Simulation summary

| formula | case | theory | remark | Hf 4f7/2 relative binding energy (substrate line set to zero) [eV] |
|---|---|---|---|---|
| pristine ($\bar{1}$11) facet of m-HfO$_{2}$ | surface Hf atom (bonded to 6 O, and to O of the adsorbate; 1.3 Å below the adsorbate-free surface's top heavy atom; one of 2 alike) beside reacted acetylacetone (enol) (split into C5H7O2 (on Hf) and H (on O)), coverage 0.76 per nm² | PBEsol ΔSCF on r2SCAN+rVV10 geometries | its lab check passed, but had no case like this; other products may be lower; less sure for a transition metal in a compound | 0.08 |